The (110) surface of BNbO4 (I41/amd) (4.4 Å film) was studied in HSE06@PBE, where its ionization potential equals 9.06 eV. Measurements on InGaP2 (R3m) find a band gap of 1.85 eV (CuPt-ordered, 298 K, ordered alloy, smallest gap observed). CuPt-ordered InGaP<sub>2</sub> (R3m, rhombohedral) was studied in MS2, where its calculated band gap equals 0.95 eV. Within Stillinger-Weber (force field), Cd<sub>6</sub>S<sub>3</sub>TeSe<sub>2</sub> (P31m, trigonal) is found to have a bulk modulus of 55 GPa. A substitutional aluminum impurity at the tin site (AlSn) in Au<sub>5</sub>Sn (R32, rhombohedral) (on 1 of 4 sublattice sites) was studied in PET-OMAD-S (machine-learned potential), where its substitution energy equals -0.71 eV. Within r2SCAN meta-GGA, La<sub>2</sub>Sn (P6<sub>3</sub>/mmc, hexagonal) is found to have a formation energy of -0.70 eV per atom. A substitutional yttrium impurity at the hafnium site (YHf) in Hf<sub>2</sub>CSn MAX phase (Y doping level: 25%) was studied in DFT (PBEsol), where its lattice constant a equals 3.359 Å, its lattice constant c equals 14.69 Å, its mean distance from the doped site to its 3 nearest neighbours equals 2.429 Å and its change in volume per atom equals 5.915 %. Within DFT (PBEsol), TiSiC<sub>2</sub> (R3m, rhombohedral) is found to have a lattice constant a of 3.169 Å and a lattice constant c of 15.99 Å. A neutral O interstitial in alpha-Al2S3 (P61) (30-atom cell, Al-rich) was studied in SevenNet-0+D3(BJ) (machine-learned potential), where its formation energy equals -1.12 eV. Within PBE+rVV10L, NiRuSi<sub>4</sub> (P4/mmm, tetragonal) (remark: doubtful: it includes the strain energy of another functional's geometry) is found to have an energy of mixing from NiSi2 and RuSi2 in the Fm-3m structure of -55.48 meV/atom. the Cd<sub>4</sub>S<sub>3</sub>Se (010) surface (Cm, monoclinic) (slab thickness = 4.2 Å) was studied in PBE+D3, where its electron affinity equals 3.51 eV. the HfZr (11-20) surface (P-6m2, hexagonal) (slab thickness = 12.9 Å) was studied in DFT-LDA (remark: doubtful: it includes the strain energy of another functional's geometry), where its surface energy equals 2.13 J/m². Within PET-OMat-S (machine-learned potential), a neutral aluminum-site vacancy (VAl) (site 5 of 5) in In<sub>2</sub>GaAl<sub>5</sub>N<sub>8</sub> (P3m1, trigonal) (48-site supercell, all Δμ = 0 relative to the elemental phases) is found to have a formation energy of 8.47 eV. As measured, undoped BaF2 (fluorite, Fm-3m) has a band gap of 10.59 eV (low temperature). Within PBE0, a substitutional cesium impurity at the barium site (CsBa) in cubic barium difluoride (Fm-3m, cubic) (Cs doping level: 25%) is found to have a calculated widest gap near the Fermi level of 7.806 eV, a calculated gap between filled and empty levels of 0.000 eV, a net spin moment of the cell of 1 μB and a largest spin moment on one atom of 0.120 μB. Within DFT-LDA, BaPbS2 (P21/c) is found to have a formation energy of -1.54 eV per atom. Within AM05, the (100) surface of HInO2 (Pmn21) (9.9 Å film) (remark: doubtful: it includes the strain energy of another functional's geometry) is found to have a surface energy of 1.23 J/m². Ga<sub>6</sub>P<sub>2</sub>As<sub>3</sub>Sb (Cm, monoclinic) was studied in DFT (PBE), where its lattice constant a equals 17.70 Å, its lattice constant b equals 4.061 Å, its lattice constant c equals 8.124 Å, its density equals 4.830 g/cm³, its mean distance to the nearest neighbour equals 2.458 Å and its β of the conventional cell equals 103.3 °. YSc<sub>2</sub>Al<sub>2</sub>N<sub>5</sub> (Immm, orthorhombic) was studied in SevenNet-l3i5+D3(BJ) (machine-learned potential), where its highest zone-centre vibration of the computed cell equals 733.3 cm⁻¹. the Ga<sub>2</sub>AlP<sub>3</sub> (100) surface (I-4m2, tetragonal) (slab thickness = 3.9 Å) was studied in PBE+D3, where its ionization potential equals 5.74 eV. Within PET-OMat-S (machine-learned potential), Si4Ge3C (P-43m) is found to have a shear modulus (Hill average) of 50.50 GPa, a Young's modulus (Hill average) of 127.9 GPa, an energy of mixing from SiGe and SiC in the F-43m structure of 251.9 meV/atom, a Poisson's ratio (Hill average) of 0.266, a Vickers hardness (empirical estimate) of 7.626 GPa and a longitudinal speed of sound in a polycrystal of 6.412 km/s. Within DFT (PBEsol), Ga substituting for Pb in tetragonal PbTiO3 (P4mm) (12.5% Ga) is found to have a net spin moment of the cell of 1 μB. Within AM05, TiMo3CN3 (P3m1) is found to have a net magnetic moment of 0.05 μB per atom. Within DFT (PBEsol), a substitutional thallium impurity at the lead site (TlPb) in lead(II) sulfite (P2<sub>1</sub>/m, monoclinic) (on 1 of 6 sublattice sites) is found to have a substitution energy of 1.81 eV. A neutral sulfur-site vacancy (VS) (site 2 of 3) in Hf<sub>3</sub>TiS<sub>8</sub> (P2/m, monoclinic) (24-atom supercell) was studied in vdW-DF2, where its net spin moment of the cell equals 2 μB and its largest spin moment on one atom equals 0.894 μB. Measurements on SiO2 (amorphous) find an electron affinity of 0.9 eV (300 K, approximate). the alpha-quartz silicon dioxide (0001) surface (P3<sub>2</sub>21, trigonal) (slab thickness = 9.1 Å) was studied in TPSS, where its electron affinity equals 4.34 eV. Na substituting for K in KHg2 (Imma) (1 in 8) was studied in r2SCAN meta-GGA, where its density of states within about 0.4 eV of the Fermi level equals 0.442 states/eV per atom. Sb substituting for Zr in Sr2ZrTiO6 (I4/m) (1 in 4) was studied in DFT (PBEsol), where its lattice constant a equals 5.597 Å, its lattice constant c equals 8.070 Å and its change in volume per atom equals -0.304 %. Fe3Co2Ni (P-3m1) was studied in DFT (PBEsol), where its calculated band gap equals 0.00 eV. SnSiS<sub>2</sub>Se<sub>2</sub> (C2, monoclinic) was studied in DFT-LDA, where its hole mass (harmonic mean over directions) equals 0.621 m_e. Pd2Si (P31m) was studied in DFT (PBEsol), where its density of states within about 0.4 eV of the Fermi level equals 0.198 states/eV per atom. A sheet of GeBi2Se2Te2 (R3m) (1 layer) was studied in rev-vdW-DF2, where its formation energy equals -0.17 eV per atom. Within r2SCAN meta-GGA, a substitutional gallium impurity at the tin site (GaSn) (site 2 of 2) in Ag<sub>5</sub>InSn<sub>2</sub> (Pmm2, orthorhombic) (Ga doping level: 25%) is found to have a density of states within about 0.4 eV of the Fermi level of 0.284 states/eV per atom. Within rev-vdW-DF2, a neutral selenium antisite on the tungsten site (SeW) (next to 3 Se and 3 Te) in W<sub>2</sub>Se<sub>3</sub>Te (P3m1, trigonal) (24-atom supercell) is found to have a mean outward shift of the defect site's first shell of neighbours of 0.195 Å and a largest shift of a host atom of 0.544 Å.